yttrium indium sulfide (Y₃InS₂) (P6₃/mmc), element: In, at: M
functional: r²SCAN, harmonic
one-dimensional root-mean-square displacement of indium at 0 K from r2SCAN: 0.0521 Å
one-dimensional root-mean-square displacement of indium at 298 K from r2SCAN: 0.173 Å